Calculated properties

## Ga2O3 in the amorphous phase, O atom (bonded to 3 Ga; 2.83 Å from the defect) at interstitial H (charge -1; as a hydroxyl; nearest metals Ga at 2.4 Å, Ga at 2.6 Å, Ga at 2.6 Å, Ga at 2.7 Å and Ga at 2.8 Å)
HSE06 on r²SCAN geometries results
remark: such values missed their lab check; a learned potential made the glass; metals trap two of the electrons; includes a lasting rearrangement of the glass
¹⁷O quadrupole coupling constant (C_Q): 6.35 MHz

## bare β-Si3N4 (0001) surface, C atom (in CH3; bonded to 3 H, and to Si of the surface) of the adsorbed product of the step AlMe2(OiPr) → AlMe(OiPr)* + Me*, surface coverage 0.67 nm⁻²
r²SCAN ΔSCF on r²SCAN+rVV10 geometries results
remark: not checked against measurements; the surface is metastable, as it has a lower form; the product may have lower forms
shift in C 1s binding energy from that of C bonded to 3 H and Al in dimethylaluminum isopropoxide (DMAI) vapor: -0.60 eV
initial-state part of the C 1s shift (relative to C bonded to 3 H and Al in gaseous AlMe2(OiPr)): 0.62 eV
screening part of the C 1s XPS binding-energy shift relative to C bonded to 3 H and one Al in gas-phase DMAI: -1.22 eV

## Nb in place of one Si atom 2.1 Å below the Sc-terminated ScSi(010) surface, axes c < a < b, Nb relaxes off the site
r²SCAN+rVV10 on rescaled rev-vdW-DF2 geometries results
remark: the same calculation in rev-vdW-DF2 missed its lab check on pure metals; a host atom moved far off its site
energy to replace one silicon atom with niobium using the elemental solids as reservoirs: 3.12 eV
segregation energy relative to the equivalent site 5.4 Å below the surface (negative if this site is favored): -0.77 eV

## Eu-doped polar orthorhombic ZrO2 (Pca2₁) with Eu on 12.5% of cation sites and charge-compensating vacancies on 3.12% of O sites, cell and ions relaxed to zero stress, single Zr28Eu4O62 SQS cell
r²SCAN+rVV10 results
remark: a more distorted form of the stress-free polar phase is lower
Z*(Eu), mean: 4.08 e
Z*(Zr), mean: 5.30 e
Z*(O), mean: -2.66 e

## wurtzite ZnO (P63mc), Ba on Zn's site, neutral, 1e20 defects/cm³
r²SCAN + T-matrix and Boltzmann transport results
remark: this method missed its lab check; the longest shear waves are probably too slow
average phonon-defect relaxation rate 1/τ at 0.5 THz, force-constant change only: 0.11 ns⁻¹
average phonon-defect relaxation rate 1/τ at 1 THz, force-constant change only: 2.4 ns⁻¹

## amorphous mixed oxide of indium, gallium and zinc in the atomic proportions 4:1:1, O atom (bonded to 4 In; 3.32 Å from the defect) at interstitial H (charge -1; as a hydroxyl; nearest metals In at 2.6 Å, In at 2.6 Å, In at 2.7 Å, Ga at 3.1 Å and In at 3.1 Å)
r²SCAN results
remark: such values missed their lab check; a learned potential made the glass; metals trap two of the electrons, and in HSE06 such forms are almost never as stable as charge +1; includes a lasting rearrangement of the glass
¹⁷O quadrupole coupling constant (C_Q): -1.98 MHz
quadrupolar asymmetry: 0.83

## HfB2 (P6/mmm), dissolved Y, rich limits set by the pure elements or spontaneous vacancies, ignoring other compounds
PBEsol on r²SCAN geometries results
remark: the same calculation in r2SCAN missed its lab check; may not be converged with the cell's size; this route is in doubt
Q (V_Hf mechanism, equilibrium, Hf-rich, from the most stable site): 11.90 eV
equilibrium E_a for Hf-vacancy-assisted diffusion from the ground-state site, B-rich: 8.66 eV

## bare Ta(110), ordered monolayer of the amine C12H27N (R-NH2 → RNH2*, R = dodecyl), 3.72 molecules per nm², 2 per cell
r²SCAN+rVV10 on rev-vdW-DF2 geometries results
remark: not checked against measurements
SAM formation energy per molecule vs the unfunctionalized surface and gas-phase precursor (negative if exothermic): -2.09 eV
surface work function prior to functionalisation: 5.01 eV